Simulation summary

crystal & system & theory & remark & quadrupole coupling C_Q of ⁶⁷Zn [MHz] \\
\hline
InGaZnO$_{4}$ in a low-density amorphous state at 5.53 g/cm³ & Zn atom (bonded to 4 O; 2.93 Å from the defect) at an O vacancy holding two H (charge 0; as two H on metals; the missing O was bonded to 1 In and 2 Ga; nearest metals Ga at 1.6 Å, In at 2.2 Å, Ga at 2.5 Å, Zn at 2.9 Å and Ga at 3.6 Å) & LAK on r²SCAN geometries & such values missed their lab check; a learned potential made the glass; the sign means little, as η is near 1 & 13.1 \\
amorphous multicomponent oxide with In, Ga and Zn cations in a mole ratio of 1:1:4 & Zn atom (bonded to 4 O; 2.73 Å from the defect) at interstitial H (charge +1; as a hydroxyl; nearest metals Zn at 2.5 Å, Zn at 2.5 Å, In at 2.6 Å, Zn at 2.7 Å and In at 2.7 Å) & HSE06 on r²SCAN geometries & such values missed their lab check; a learned potential made the glass; includes a lasting rearrangement of the glass & -8.6 \\
non-crystalline Ga-Zn oxide of metal composition Ga:Zn = 1:2 & Zn atom (bonded to 4 O; 3.56 Å from the defect) at an O vacancy holding one H (charge +1; as H on metal; the missing O was bonded to 2 Ga and 1 Zn; nearest metals Ga at 1.7 Å, Zn at 2.9 Å, Ga at 3.0 Å, Zn at 3.4 Å and Zn at 3.4 Å) & HSE06 on r²SCAN geometries & such values missed their lab check; a learned potential made the glass; the sign means little, as η is near 1 & 18.3 \\